Simulation summary

At the r²SCAN, of the electrons alone, at long wavelengths level, cubic Sc2CdO4 (Fd-3m) shows a birefringence of 0.000 and a refractive index of 2.049.
At the HSE06, on the structure from r²SCAN+U, of the electrons alone, at long wavelengths level, triclinic Mn3Na4Sb2O10 (P-1) shows a birefringence of 0.087 and a refractive index of 1.840.
At the r²SCANh, of the electrons alone, at long wavelengths level, rhombohedral Ta4K2O11 (R-3c) shows a birefringence of 0.070 and a refractive index of 2.148.
At the r²SCAN, of the electrons alone, at long wavelengths level, rhombohedral Nb3Li3TeO12 (R3) shows a birefringence of 0.014 and a refractive index of 2.227.
At the r²SCAN0, of the electrons alone, at long wavelengths level, monoclinic TaBiBa2O6 (C2/m) shows a birefringence of 0.014 and a refractive index of 2.143.
According to r²SCAN, of the electrons alone, at long wavelengths, alphaII-VO5P has a birefringence of 0.282 and a refractive index of 2.062.
According to r²SCANh, of the electrons alone, at long wavelengths, monoclinic Ti6Ba2O11N2 (Cm) has a birefringence of 0.319 and a refractive index of 2.318.
According to HSE06, on the structure from r²SCAN+U, of the electrons alone, at long wavelengths, quadruple perovskite Sn4Cu3SrO12 has a birefringence of 0.000 and a refractive index of 2.068.
At the r²SCAN, of the electrons alone, at long wavelengths level, Cd2O(OH)2 (P-3m1) shows a birefringence of 0.217 and a refractive index of 1.991.
At the r²SCANh, of the electrons alone, at long wavelengths level, triclinic MoBi14O24 (P1) shows a birefringence of 0.017 and a refractive index of 2.205.
According to r²SCAN0, of the electrons alone, at long wavelengths, 2H delafossite AlAgO2 has a birefringence of 0.099 and a refractive index of 2.138.
At the r²SCANh, of the electrons alone, at long wavelengths level, orthorhombic Bi2TeO6 (Cmce) shows a birefringence of 0.099 and a refractive index of 2.257.
According to r²SCAN, of the electrons alone, at long wavelengths, tetragonal Al3AgAs2Te2 (P-4m2) has a birefringence of 0.069 and a refractive index of 2.829.
At the HSEsol, of the electrons alone, at long wavelengths level, rhombohedral AlZnSbTe (R3m) shows a birefringence of 0.020 and a refractive index of 2.955.
At the r²SCAN, of the electrons alone, at long wavelengths level, LaHfSbO6 (P312) shows a birefringence of 0.121 and a refractive index of 1.953.
At the HSE06, of the electrons alone, at long wavelengths level, chalcopyrite AlCuS2 shows a birefringence of 0.021 and a refractive index of 2.330. In experiments on AlCuS2 (I-42d), the refractive index is 2.4 (chalcopyrite).